| compound | space group | functional | result |
|---|---|---|---|
| CaCu$_{2}$P$_{2}$ | I4/mmm, No. 139 | DFT-r2SCAN | first-neighbor distance r(P–P) 2.30 angstrom; nearest-neighbour Cu–P distance 2.37 angstrom; nearest-neighbour Ca–P distance 3.05 angstrom |
| Sr$_{4}$Ta$_{2}$O$_{9}$ | P6$_{3}$/m, No. 176 | DFT-r2SCAN | nearest-neighbour Ta–O distance 1.89 angstrom; nearest-neighbour Sr–O distance 2.46 angstrom |
| Na$_{2}$SrCd$_{2}$ | I4/mmm, No. 139 | DFT-r2SCAN | first-neighbor distance r(Cd–Cd) 2.86 angstrom; nearest-neighbour Na–Cd distance 3.25 angstrom; nearest-neighbour Sr–Cd distance 3.57 angstrom |
| AlAsO$_{4}$ | P3$_{1}$21, No. 152 | DFT-r2SCAN | nearest-neighbour As–O distance 1.67 angstrom; nearest-neighbour Al–O distance 1.75 angstrom |
| BaNiCo$_{3}$O$_{8}$ | R-3m, No. 166 | DFT-r2SCAN | nearest-neighbour Co–O distance 1.87 angstrom; nearest-neighbour Ni–O distance 1.87 angstrom; nearest-neighbour Ba–O distance 2.69 angstrom |
| luzonite-type InGa$_{3}$P$_{4}$ | P-43m, No. 215 | DFT-r2SCAN | nearest-neighbour Ga–P distance 2.38 angstrom; nearest-neighbour In–P distance 2.51 angstrom |
| AgScP$_{2}$Se$_{6}$ | P-31c, No. 163 | r²SCAN+rVV10 | nearest-neighbour P–Se distance 2.19 angstrom; nearest-neighbour Sc–Se distance 2.72 angstrom; nearest-neighbour Ag–Se distance 2.89 angstrom |
| GaSe | C2/m | r²SCAN+rVV10 | first-neighbor distance r(Ga–Ga) 2.41 angstrom; nearest-neighbour Ga–Se distance 2.45 angstrom |